Simulation summary

Ba$_2$ZrTiO$_6$ (P4/mmm), under biaxial strain of -1.5% in the (001) plane by DFT-PBE => cell volume per atom 13.9 Å^3/atom
BaSrPCl (P4/mmm) by DFT-PBEsol (remark: without LO-TO splitting) => maximum zone-center phonon frequency (no LO-TO splitting) 193 1/cm
ordered CdS$_{0.5}$Te$_{0.5}$ (P$\bar{4}$m2) by Stillinger-Weber (force field) => lowest zone-center optical phonon frequency (negative if imaginary) 101.2 1/cm
Er$_3$Ni$_{20}$C$_6$ (Fm$\bar{3}$m) by DFT-PBE => a-axis length 10.66 Å
ordered In$_{0.5}$Al$_{0.5}$Sb (P$\bar{4}$m2), uniaxial strain ε = -0.5% along [100] by DFT-PBE => cell volume per atom 32.8 Å^3/atom
Sc3BSn (Pm-3m), on the lattice of Sc3BPb by DFT-PBEsol => mean nearest-neighbour (NN) spacing 2.504 Å, average Sn-site bond length (12 nearest neighbors) 3.270 Å
TaZrN$_2$ (P$\bar{6}$) by DFT-PBE => enthalpy of formation -1.31 eV per atom
Zn$_2$GeSiN$_4$ (Pc) by PET-MAD-S 1.6 (machine-learned potential) => lowest zone-center optical phonon frequency (negative if imaginary) 137.2 1/cm
W2S3Se, sheet, +0.75% biaxial strain in its plane by DFT-PBE (remark: doubtful) => ionization potential 5.36 eV
PdPt$_3$Ge$_4$ (Pm), under biaxial strain of +0.75% in the (010) plane by DFT-PBE => cell volume per atom 16.9 Å^3/atom
chromium(II) bromide (C2/m) by r2SCAN+rVV10 (remark: not the ground state) => lowest zone-center optical phonon frequency (negative if imaginary) 71.14 1/cm
Ba$_2$TiSnO$_6$ (Pmm2), +2.4% (100) biaxial strain, out-of-plane dimension fixed by DFT-PBE => mean nearest-neighbour (NN) spacing 2.174 Å, d$_{min}$(Ba–first shell) 2.887 Å, longest center-to-vertex distance in the Ba coordination polyhedron 3.074 Å
BeIn$_2$P$_2$S (P$\bar{6}$m2) by DFT-r2SCAN => cell volume per atom 22.8 Å^3/atom
KCdAs (P4/nmm) by DFT-PBEsol => enthalpy of formation -0.41 eV per atom
trigonal tellurium by r2SCAN+rVV10 => lowest zone-center optical phonon frequency (negative if imaginary) 87.89 1/cm
barium chloride (Pnma), under biaxial strain of -0.75% in the (100) plane by DFT-PBEsol => static k value 10.3 [experiment: unstrained BaCl2 (Pnma): static permittivity 9.81 (298 K)]
MoCoNiSi$_6$ (I4mm), under biaxial strain of -1.5% in the (001) plane by DFT (LDA) => computed E$_{gap}$ 0.00 eV
W$_4$HfCN$_4$ (R3m), with the lattice vectors of Ti$_4$HfCN$_4$ by DFT-PBE => D(E) averaged from about 0.2 eV below to about 0.2 eV above E$_F$ 0.486 states/eV per atom
Pb$_2$Hg$_2$S$_3$Se (P3m1), under an applied pressure of 3 GPa by DFT-PBE => harmonic average of the effective mass of holes over crystal directions 0.261 m₀
Sc$_2$TaNbO$_8$ (P2), [010]–[100] shear strain: +2.25% by DFT-HSE06 => computed smallest valence-to-conduction band gap at the same k-point 5.254 eV
H2NbSbO6 (R-3) by SevenNet-0 (machine-learned potential) => lowest zone-center optical phonon frequency (negative if imaginary) -1576 1/cm
In$_3$PSb$_2$ (Imm2), uniaxial strain ε = -0.75% along [100] by revPBE => computed E$_{gap}$ 0.00 eV
PbTiO3 (Amm2), on the lattice of BaTiO3 by DFT (LDA) => computed smallest valence-to-conduction band gap at the same k-point 2.383 eV
Y3Rh2Ni2Ge4 (Immm) by DFT-PBE => a-axis length 3.939 Å, cell parameter along the b axis 4.156 Å, cell parameter along the c axis 24.76 Å